r2SCAN+rVV10 predicts that cubic barium iodide BaI$_{2}$ in Fm$\bar{3}$m has a static dielectric constant ε$_{0}$ of 7.7.
r²SCAN gives orthorhombic sodium palladium telluride Na$_{2}$PdTe$_{2}$ in Cmc2$_{1}$ a static dielectric constant ε$_{0}$ of 15.2.
PBEsol predicts that Li2O in Fm-3m has a static dielectric constant ε$_{0}$ of 7.4. When Li2O (Fm-3m) is measured, the static permittivity is 6 (at 7-15 GHz, before irradiation, microwave cavity perturbation).
HSE06 predicts that tetragonal BiOBr has a static dielectric constant ε$_{0}$ of 54.2.
r²SCAN predicts that triclinic H$_{3}$O$_{5}$LiS in P1 has a static dielectric constant ε$_{0}$ of 5.6.
r²SCAN predicts that double perovskite ReSr$_{2}$LiO$_{6}$ in I4/m has a static dielectric constant ε$_{0}$ of 21.8.
r2SCAN+rVV10 predicts that rhombohedral iridium bromide IrBr$_{3}$ in R$\bar{3}$ has a static dielectric constant ε$_{0}$ of 5.9.
r²SCAN predicts that orthorhombic calcium cadmium phosphide Ca$_{2}$CdP$_{2}$ in Cmc2$_{1}$ has a static dielectric constant ε$_{0}$ of 16.4.
r2SCAN+rVV10 gives monoclinic Th$_{2}$SiO$_{6}$ in C2 a static dielectric constant ε$_{0}$ of 16.8.
r2SCAN+rVV10 predicts that trigonal cesium lanthanum lutetium sulfide Cs$_{2}$LaLuS$_{4}$ in P$\bar{3}$m1 has a static dielectric constant ε$_{0}$ of 11.8.
r²SCAN gives monoclinic BePbGeO$_{4}$ in Cm a static dielectric constant ε$_{0}$ of 17.1.
r²SCAN predicts that Na3Li4Mg3Cl13 in P63 has a static dielectric constant ε$_{0}$ of 5.1.
r²SCAN gives tetragonal Hf$_{3}$GeO$_{8}$ in I$\bar{4}$2m a static dielectric constant ε$_{0}$ of 22.2.
r²SCAN gives KScH2O in P4/mmm a static dielectric constant ε$_{0}$ of 15.2.
r2SCAN+rVV10 gives SnICl in Pca21 a static dielectric constant ε$_{0}$ of 28.7.
HSE06 gives triclinic Hg$_{3}$Te$_{2}$O$_{4}$F$_{4}$ in P$\bar{1}$ a static dielectric constant ε$_{0}$ of 6.5.
r²SCAN gives K2Na3(CN2)2(N3) in C2/m a static dielectric constant ε$_{0}$ of 9.3.
r²SCAN gives rhombohedral magnesium titanium oxide Mg$_{2}$TiO$_{4}$ in R3m a static dielectric constant ε$_{0}$ of 11.8. Measurements on Mg2TiO4 (Fd-3m) find a static permittivity of 16 (ceramic).
r²SCAN predicts that cubic CdRbF$_{3}$ has a static dielectric constant ε$_{0}$ of 12.0.
r²SCAN predicts that anti-Ruddlesden-Popper Na$_{4}$OI$_{2}$ has a static dielectric constant ε$_{0}$ of 7.1.
r2SCAN+rVV10 predicts that monoclinic BiBF$_{6}$ in P2$_{1}$ has a static dielectric constant ε$_{0}$ of 11.7.
r²SCAN gives PbLaO2Cl in I4mm a static dielectric constant ε$_{0}$ of 17.3.
r2SCAN+rVV10 predicts that KAgTe in P63/mmc has a static dielectric constant ε$_{0}$ of 9.5.
r²SCAN gives Cu4SiS4 in Pa-3 a static dielectric constant ε$_{0}$ of 9.6.